First-principles data

Li₃MgNiO₂F₃ (space group No. 129)
functional: DFT-r2SCAN
modulus of rigidity: 80 GPa
E-modulus: 194 GPa

Fe₂Co (space group No. 123)
functional: DFT-r2SCAN
modulus of rigidity: 107 GPa
E-modulus: 271 GPa

AgCuIn₂S₄ (space group No. 4)
functional: DFT-r2SCAN
modulus of rigidity: 21 GPa
E-modulus: 56 GPa

MoTc₂C₂ (space group No. 187)
functional: DFT-r2SCAN
modulus of rigidity: 231 GPa
E-modulus: 571 GPa

LiAlSe₂ (space group No. 122)
functional: r2SCAN+rVV10
modulus of rigidity: 20 GPa
E-modulus: 51 GPa

YSc₆Se₈ (space group No. 225)
functional: DFT-PBEsol
modulus of rigidity: 50 GPa
E-modulus: 124 GPa

ZrN (space group No. 194)
functional: DFT-r2SCAN
modulus of rigidity: 158 GPa
E-modulus: 394 GPa
expt.: ZrN (Fm-3m): shear modulus 160 GPa; ZrN (cubic, Fm-3m): Young's modulus 500 GPa

SrYZr₂N₄ (space group No. 166)
functional: DFT-r2SCAN
modulus of rigidity: 134 GPa
E-modulus: 324 GPa

Fe₂Ni (space group No. 63)
functional: DFT-r2SCAN
modulus of rigidity: 66 GPa
E-modulus: 177 GPa

AgZnPS4 (space group I-4)
functional: r2SCAN+rVV10
modulus of rigidity: 16 GPa
E-modulus: 43 GPa

Cs₂CdTiO₄ (space group No. 82)
functional: DFT-r2SCAN
modulus of rigidity: 13 GPa
E-modulus: 37 GPa

PbBi6O12 (space group P-1)
functional: DFT-r2SCAN
modulus of rigidity: 33 GPa
E-modulus: 87 GPa

KZnAs (space group P63/mmc)
functional: r2SCAN+rVV10
modulus of rigidity: 28 GPa
E-modulus: 67 GPa

VO(AsO₄) (space group No. 5)
functional: DFT-r2SCAN
modulus of rigidity: 40 GPa
E-modulus: 90 GPa

V₃CoBe₃B₂ (space group No. 189)
functional: DFT-r2SCAN
modulus of rigidity: 146 GPa
E-modulus: 360 GPa

Zn₃TeO₆ (space group No. 206)
functional: DFT-r2SCAN
modulus of rigidity: 59 GPa
E-modulus: 157 GPa

In₅GaO₈ (space group No. 216)
functional: r2SCAN+rVV10
modulus of rigidity: 40 GPa
E-modulus: 110 GPa

NaWO2N (space group C2/c)
functional: r2SCAN+rVV10
modulus of rigidity: 20 GPa
E-modulus: 52 GPa

Sr₇LaPt₂ (space group No. 65)
functional: DFT-r2SCAN
modulus of rigidity: 10 GPa
E-modulus: 25 GPa

Ta₉Os₈AuSn₃Sb₆ (space group No. 157)
functional: DFT-r2SCAN
modulus of rigidity: 80 GPa
E-modulus: 211 GPa

chalcopyrite BeGeP₂
functional: DFT-r2SCAN
modulus of rigidity: 71 GPa
E-modulus: 169 GPa

Pa₂SnN₂ (space group No. 139)
functional: DFT-r2SCAN
modulus of rigidity: 51 GPa
E-modulus: 134 GPa

Ru₄AlSi₃ (space group No. 229)
functional: DFT-r2SCAN
modulus of rigidity: 130 GPa
E-modulus: 336 GPa

BiAlS₃ (space group No. 62)
functional: DFT-r2SCAN
modulus of rigidity: 26 GPa
E-modulus: 65 GPa